Calculated properties

[scalar-relativistic r2SCAN] single gas-phase pair of neutral H and Ti atoms, lowest electronic state found, positive if the Ti end is positive: μ(R = 1.2 Å) = 1.39 D, μ(R = 1.3 Å) = 1.55 D, μ(R = 1.4 Å) = 1.74 D
[scalar-relativistic r2SCAN] single gas-phase pair of neutral Pd and Lu atoms, lowest electronic state found, positive if the Lu end is positive: μ(R = 0.35 Å) = 1.99 D, μ(R = 0.4 Å) = 2.10 D, μ(R = 0.45 Å) = -2.16 D, μ(R = 0.5 Å) = 1.74 D, μ(R = 0.6 Å) = 3.16 D, μ(R = 0.7 Å) = 4.65 D
[scalar-relativistic r2SCAN] single gas-phase pair of neutral He and Zn atoms, lowest electronic state found, positive if the Zn end is positive: μ(R = 2 Å) = -1.39 D, μ(R = 2.2 Å) = -0.99 D, μ(R = 2.4 Å) = -0.68 D, μ(R = 2.6 Å) = -0.47 D, μ(R = 2.8 Å) = -0.31 D, μ(R = 3 Å) = -0.21 D
[PBE0-D3(BJ)] gaseous SiCl2(NMe3): total dipole moment = 6.05 D, energy of the highest-lying occupied molecular orbital = -6.20 eV, computed ΔE_HOMO-LUMO = 5.71 eV, ZPE = 334.0 kJ/mol, S°_298 = 401 J/(mol K), harmonic wavenumber of the strongest infrared band = 458 cm^-1
[PBE0-D3(BJ)] gaseous SnH3(NEtMe): total dipole moment = 0.41 D, energy of the highest-lying occupied molecular orbital = -6.05 eV, computed ΔE_HOMO-LUMO = 5.77 eV, ZPE = 341.4 kJ/mol, S°_298 = 382 J/(mol K), harmonic wavenumber of the strongest infrared band = 1949 cm^-1
[PBE0-D3(BJ)] gaseous GeH3(iBu): total dipole moment = 0.88 D, energy of the highest-lying occupied molecular orbital = -8.20 eV, computed ΔE_HOMO-LUMO = 8.00 eV, ZPE = 380.7 kJ/mol, S°_298 = 371 J/(mol K), harmonic wavenumber of the strongest infrared band = 2134 cm^-1
[scalar-relativistic r2SCAN] single gas-phase pair of neutral Si and Se atoms, lowest electronic state found, positive if the Se end is positive: μ(R = 1.8 Å) = -0.30 D, μ(R = 2 Å) = -1.01 D
[scalar-relativistic r2SCAN] single gas-phase pair of neutral He and Cd atoms, lowest electronic state found, positive if the Cd end is positive: μ(R = 1.3 Å) = -3.94 D, μ(R = 1.4 Å) = -3.62 D, μ(R = 1.5 Å) = -3.28 D, μ(R = 1.6 Å) = -2.94 D, μ(R = 1.8 Å) = -2.30 D, μ(R = 2 Å) = -1.72 D
[ωB97M-V without VV10//ωB97X-D3(BJ)] gaseous Ta(NMe2)4, name: tetrakis(dimethylamido)tantalum: permanent electric dipole moment = 0.00 D
[PBE0-D3(BJ)] gaseous [Mg(acac)2]2, acac: acetylacetonato: total dipole moment = 1.02 D, energy of the highest-lying occupied molecular orbital = -6.07 eV, computed ΔE_HOMO-LUMO = 4.82 eV, ZPE = 1193.5 kJ/mol, S°_298 = 900 J/(mol K), harmonic wavenumber of the strongest infrared band = 1585 cm^-1
[ωB97X-D3(BJ)] gaseous Hf(OSi(OH)(OSiH3)2)(CH3)2Cp: magnitude of the dipole moment = 1.32 D
[scalar-relativistic r2SCAN] single gas-phase pair of neutral Ca and Pb atoms, lowest electronic state found, positive if the Pb end is positive: μ(R = 2.2 Å) = -4.62 D, μ(R = 2.4 Å) = -2.39 D, μ(R = 2.6 Å) = -2.92 D